Simulation summary

O9P2SrV2(001) [No. 62], terminated by O over O and VO2P, from the bulk band edges / r²SCAN+U / E_vac − E_VBM: 6.02 eV
CaGeO8P2(20-1) [No. 15], terminated by half a layer of CaO2 over 2 O, P, GeO2, P, 2 O, CaO2 and 2 O, from the bulk band edges / HSE06 / E_vac − E_VBM: 9.18 eV
AgLaO8W2(010) [No. 12], terminated by La over 2 O and W, from the bulk band edges / r2SCAN / E_vac − E_VBM: 4.93 eV
T′-CuNd2O4(001) [No. 139], terminated by half a layer of CuO2 over Nd, from the bulk band edges / HSE06 (remark: 4f levels left out) / E_vac − E_VBM: 6.93 eV
AgAlSeS [Cc], (010) surface, ending in S over Al, from the bulk band edges / HSE06 / E_vac − E_VBM: 6.62 eV
Al4SiC4 [P63mc], (11-20) surface, ending in Al4SiC4 over Al4SiC4, from the bulk band edges / r2SCAN / E_vac − E_VBM: 4.68 eV
Ba6Si2O [P21/c], (001) surface, ending in 2 Ba over Ba, from the bulk band edges / r2SCAN / E_vac − E_VBM: 2.25 eV
CaNb2O6(10-1) [No. 12], terminated by O over O and NbO, from the bulk band edges / HSE06 / E_vac − E_VBM: 8.33 eV
Sn4SrTe5(103) [No. 71], terminated by SnTe over SnTe and SrTe, from the bulk band edges / r²SCAN+rVV10 / E_vac − E_VBM: 4.03 eV
BiGaPt2Zr2(001) [No. 122], terminated by half a layer of Pt over Zr2GaBi, from the bulk band edges / HSE06 / E_vac − E_VBM: 4.69 eV
BaCu2Se4Sn(011) [No. 40], terminated by Se over 2 Cu, from the bulk band edges / r²SCAN+rVV10 / E_vac − E_VBM: 5.13 eV
Ba2Cl7Er(102) [No. 14], terminated by 2 Cl over Cl, from the bulk band edges / HSE06 (remark: 4f levels left out) / E_vac − E_VBM: 8.22 eV